Calculated properties

amorphous InGaZnO4 (cooled at 270 K/ps), Zn atom (bonded to 4 O at 1.94 to 2.03 Å), defect-free, quenched sample 7 by DFT-r2SCAN (remark: such values missed their lab check; a learned potential made the glass) → C_Q (e²qQ/h) of ⁶⁷Zn 27.3 MHz, electric field gradient asymmetry parameter 0.08